DFT results

| Compound | Symmetry | Case | Functional | Remark | Substitution energy [eV] |
|---|---|---|---|---|---|
| MnO5SiZn | P-1 | Mn-site Re (site 1 of 2), sublattice concentration 1/4 | DFT-PBEsol | not the ground state | 1.08 |
| iron digermanide | I4/mcm | Ge-site Ta, sublattice concentration 1/16 | PET-OMat-S (machine-learned potential) | - | -0.08 |
| BiSe6Sn5 | C2/m | Sn-site Pb (site 3 of 3), sublattice concentration 1/20 | TM | doubtful: it includes the strain energy of another functional's geometry | -0.08 |
| ordered AlP0.625Sb0.375 | Amm2 | P-site Si (site 1 of 4), sublattice concentration 1/20 | DFT (LDA) | - | 1.87 |
| ordered PdIn0.5Ga0.5 | P4/mmm | In-site Sn, sublattice concentration 1/8 | DFT (r2SCAN) | - | 0.48 |
| Au3Cu | Pm-3m | Cu-site Nb, sublattice concentration 1/8 | PET-OMAD-S (machine-learned potential) | - | 0.26 |
| CZTSe | I-42m | Cu-site In, sublattice concentration 1/10 | DFT (LDA) | doubtful: it includes the strain energy of another functional's geometry | 0.43 |
| Sb2Se2Te | R-3m | Sb-site Al, sublattice concentration 1/26 | r2SCAN+D3(BJ) | - | -1.15 |
| Sc3Cu2Ga9 | C2/m | Y substituting for Sc (next to 2 Cu and 10 Ga), 1 in 6 | hybrid DFT (HSE06) | doubtful: it includes the strain energy of another functional's geometry | -0.38 |
| 2H-copper(I) aluminate | P63/mmc | Cu-site Ge, sublattice concentration 1/8 | DFT-PBEsol | - | 0.57 |
| AuIn8La2 | P4/mmm | Au-site Pt, sublattice concentration 1/4 | DFT-PBEsol | - | -0.92 |
| ordered WS0.5Se1.5 | Pmm2 | Se-site Sb (site 1 of 3), sublattice concentration 1/12 | SevenNet-l3i5+D3(BJ) (machine-learned potential) | - | 1.50 |
| SeTe7TiZr3 | P3m1 | Te-site P (site 6 of 7), sublattice concentration 1/21 | MS0 | doubtful: it includes the strain energy of another functional's geometry | 0.72 |
| Cd4S3Te | Cm | P substituting for Te, 1 in 4 | r2SCAN+rVV10+SOC | doubtful: it includes the strain energy of another functional's geometry | 1.34 |
| ilmenite-type magnesium metagermanate | R-3 | Ge-site Ru, sublattice concentration 1/8 | DFT-PBEsol | - | 3.22 |
| alpha-PbO2 | Pbcn | Pt substituting for Pb, 1 in 8 | DFT (r2SCAN) | - | 1.24 |
| Cu3AsS2Se2 | Fmm2 | Sn substituting for As, 1 in 4 | DFT (LDA) | doubtful: it includes the strain energy of another functional's geometry | -1.16 |
| hexagonal Ga2S3 | P61 | Se substituting for Ga (site 1 of 2), 1 in 12 | DFT (LDA) | doubtful: it includes the strain energy of another functional's geometry | 3.31 |
| orthorhombic barium indate | - | In-site Si (6-fold site), sublattice concentration 1/8 | PET-MAD-S 1.6 (machine-learned potential) | - | -1.85 |
| C2HgIKN2 | Cmcm | K-site Ba, sublattice concentration 1/6 | DFT (LDA) | doubtful: it includes the strain energy of another functional's geometry | -0.90 |
| zirconium pentatelluride | Cmcm | Zr-site Sc, sublattice concentration 1/6 | BEEF-vdW | doubtful | 0.02 |
| MgSe2Te6Zn7 | Cm | Zn-site Cu (site 6 of 7), sublattice concentration 1/14 | DFT (r2SCAN) | - | 1.48 |
| CaScZn4 | F-43m | Zn-site Hg, sublattice concentration 1/16 | DFT (LDA) | doubtful: it includes the strain energy of another functional's geometry | -0.14 |
| SnTe4Ti | I-4 | Sn-site Al, sublattice concentration 1/5 | DFT (r2SCAN) | - | -0.20 |
| Cd4ZnSeTe4 | I-4m2 | Ga substituting for Cd (next to 4 Te), 1 in 20 | MACE-MPA-0 (machine-learned potential) | - | 0.62 |
| Al4CO4 | Cmc21 | P substituting for C, 1 in 6 | hybrid DFT (HSE06) | doubtful: it includes the strain energy of another functional's geometry | 2.70 |
| ordered InAs0.5Sb0.5 | I-42d | As-site S, sublattice concentration 1/8 | DFT-PBEsol | - | -0.14 |
| Mo3Ge4Si2 | C2/m | Ga substituting for Ge (next to 3 Ge, 5 Mo and 2 Si), 1 in 12 | DFT (r2SCAN) | - | -0.16 |
| In2Al2As3Sb | P3m1 | Ge substituting for Sb, 1 in 4 | PET-OMAD-S (machine-learned potential) | - | 0.68 |
| Ca3In12Sn | P4/mmm | In-site Pb (site 3 of 5), sublattice concentration 1/24 | DFT-PBEsol | - | 0.03 |
| CuGa2PtSr | Cmme | Ga-site Sn (5-fold site), sublattice concentration 1/12 | BEEF-vdW | doubtful: it includes the strain energy of another functional's geometry | 0.04 |
| Al4CaNi2Sc | Amm2 | Ca-site Na, sublattice concentration 1/4 | r2SCAN+rVV10 | - | 1.28 |